Computed values

an isolated pair of neutral Al and K atoms (lowest electronic state found, the interaction energy over the bare nuclei's repulsion) was studied in scalar-relativistic r2SCAN (remark: not checked against measurements), where its ratio of the interatomic potential to the unscreened nuclear Coulomb repulsion at 0.4 Å equals 0.131, its ratio of the interatomic potential to the unscreened nuclear Coulomb repulsion at 0.45 Å equals 0.107, its ratio of the interatomic potential to the unscreened nuclear Coulomb repulsion at 0.5 Å equals 0.0877, its ratio of the interatomic potential to the unscreened nuclear Coulomb repulsion at 0.6 Å equals 0.0617, its ratio of the interatomic potential to the unscreened nuclear Coulomb repulsion at 0.7 Å equals 0.0460 and its ratio of the interatomic potential to the unscreened nuclear Coulomb repulsion at 0.8 Å equals 0.0359.
Within r2SCAN+rVV10, the short-circuited Pt/PbTiO3/Pt heterostructure (tetragonal P4mm film, all layers (001)-oriented) (17 cation planes thick, ending in TiO2, fcc Pt strained to fit the film, abrupt single-domain model, planes counted from the interface that the polarization points away from) (remark: not checked against measurements) is found to have an average cation Bader charge in cation layer 13 of 2.29 e, an average cation Bader charge in cation layer 14 of 1.43 e, an average cation Bader charge in cation layer 15 of 2.29 e, an average cation Bader charge in cation layer 16 of 1.43 e and an average cation Bader charge in cation layer 17 of 2.12 e.
Within DFT-r2SCAN, Mo(310) (bcc, clean flat surface) ((1×1) slab) is found to have a first interlayer spacing relaxation (negative if contracted) of -21.1 %.
Within scalar-relativistic CCSD(T), the I–Bi pair (neutral atoms, isolated) (lowest-lying state found, classical elastic scattering, repulsive part of the interaction, vs. relative kinetic energy) (remark: not checked against measurements) is found to have a momentum transfer cross-section σ_mt at a collision energy of 100 eV of 6.44 Å² and a momentum transfer cross-section σ_mt at a collision energy of 300 eV of 4.15 Å².
Within r2SCAN+rVV10 + spin-orbit coupling, Pd-for-W substitution in a freestanding 2H-phase WSe2 monolayer (remark: such values missed their lab check) is found to have a (2-/-) charge transition level above the VBM of 1.86 eV, a (2-/-) charge transition level below the CBM of -0.45 eV and a position of the -1/-2 defect transition level relative to E_vac of -3.23 eV.
A Cl atom (bonded to Hf of the surface; accepting an H bond from O) of reacted SiMe3Cl (split into C3H9Si (on O) and Cl (on Hf)) on hydroxylated monoclinic HfO2(001), with 7.6 bridging OH per nm² (coverage 0.95 per nm²) was studied in r2SCAN+rVV10 (remark: other products may be lower), where its interatomic distance of the Cl-Hf bond (adsorbate to substrate) equals 2.55 Å, its H···acceptor distance of the hydrogen bond accepted from O equals 2.45 Å and its vertical distance above the highest heavy atom of the adsorbate-free surface equals 1.3 Å.
Within r2SCAN+rVV10, TiO2:La (rutile, 2 La_Ti + 1 V_O in 8 f.u.) (epitaxial (001) film at a biaxial strain of +2%, most stable of the arrangements tested, P1 structure) (remark: not checked against measurements; the rutile cell is partly reconstructed) is found to have an O character of the VBM of 0.96, a Ti character of the CBM of 0.89 and an O character of the CBM of 0.10.
Within r2SCAN+rVV10, a top Hf atom (originally bonded to 6 O) carrying 2 acac (the surface has 2 H on its O atoms) on bare monoclinic HfO2(-111) (1.31 nm² cell) (remark: a state may be metastable; crowded by its periodic images) is found to have a Hf Bader charge of 2.76 e, a total Bader charge on the ligands of -1.43 e, an outward displacement Δz of the hafnium atom of 0.06 Å, a shortest Hf–surface bond length of 2.05 Å and a number of surface bonds retained by the Hf atom of 5.
(cyclopentadienyl)tris(dimethylamido)hafnium adsorbed on a full inhibitor layer of methanesulfonic acid (bound by MeSO3H + OH* → CH3SO3* + H2O; 3.4 per nm²), less one molecule per cell, on amorphous SiO2 film surface with an areal OH density of 4.1/nm² (1.45 nm² supercell, gas pressure 10 Pa) was studied in transition-state theory on r2SCAN+rVV10 (remark: not checked against measurements; one patch of a glass that a learned potential made; the slab has a lower form; with estimated vibrations), where its common logarithm of the fraction of sites occupied by the intact molecule at equilibrium at 250 °C, disregarding reactions equals -8.8.
A Zn atom (bonded to 5 O; 3.88 Å from the defect) at an O vacancy (charge +2; the missing O was bonded to 2 In, 1 Ga and 1 Zn; nearest metals Ga at 2.2 Å, In at 2.3 Å, In at 2.6 Å, Zn at 3.7 Å and Zn at 3.7 Å) in low-density non-crystalline InGaZnO4 (mass density 5.53 g/cm³) was studied in LAK on r2SCAN geometries (remark: such values missed their lab check; a learned potential made the glass; includes a lasting rearrangement of the glass), where its ⁶⁷Zn quadrupolar coupling constant C_Q equals -21.3 MHz.
Within DFT (LDA), layered hexagonal (held flat) Al0.75Sc0.25N with La on 16.7% of the cation sites (stress-free, one quasi-random Al28Sc12La8N48 cell) (remark: not checked against measurements) is found to have an energy referenced to the wurtzite polymorph of 137.5 meV per formula unit.
Within DFT-r2SCAN, an In atom (bonded to 5 O; 3.48 Å from the defect) at interstitial H (charge -1; as H on metal; nearest metals Ga at 1.8 Å, In at 2.0 Å, In at 2.7 Å, In at 3.0 Å and Ga at 3.0 Å) in amorphous indium gallium zinc oxide with an atomic ratio of In:Ga:Zn = 2:2:1 (remark: such values missed their lab check, which had only other elements; a learned potential made the glass; usually not the lowest form at this charge) is found to have a quadrupole coupling constant C_Q of ¹¹⁵In of 125 MHz and an EFG tensor asymmetry of 0.76.
the gas-phase reaction HfF4 + H2O → HfF3(OH) + HF was studied in transition-state theory on r2SCAN-D4//PBE0-D3(BJ) (remark: not checked against measurements; the saddle lies below the separated products; the barrier from the reactants' complex may be much higher), where its log10 of the rate per molecule in s⁻¹ at a co-reactant partial pressure of 100 Pa and 200 °C equals 3.0, its log10 of the rate per molecule in s⁻¹ at a co-reactant partial pressure of 100 Pa and 300 °C equals 3.6 and its log10 of the rate per molecule in s⁻¹ at a co-reactant partial pressure of 100 Pa and 400 °C equals 3.6.
Within DFT-r2SCAN, Zn at the (10-12)[1-210] symmetric tilt grain boundary of hcp Ru (solute replacing Ru at 1.9 Å from the GB plane, coverage of 1 atom per 0.69 nm²) (remark: this method missed its lab check) is found to have a segregation energy from substitutional solution in bulk ruthenium (negative when the solute is bound) of -0.27 eV.
diffusion of the Al vacancy along the Σ5 (310)[001] symmetric tilt grain boundary in CsCl-type IrAl was studied in DFT-PBEsol (remark: not checked against measurements), where its segregation energy relative to the same defect in bulk IrAl (negative = favourable) equals 0.32 eV.
Within ωB97M-V//PBE0-D3(BJ), the gas-phase reaction V(NtBu)(OMe)3 → V(NtBu)(OMe)2 + OMe (remark: not checked against measurements; unsure, as CCSD(T) disagrees) is found to have a ΔH_diss(298 K) of the bond of 325.0 kJ/mol, a free energy change ΔG for the reaction at 298 K, 1 bar of 273 kJ/mol, a free energy change ΔG for the reaction at 500 K, 1 bar of 236 kJ/mol and a free energy change ΔG for the reaction at 700 K, 1 bar of 199 kJ/mol.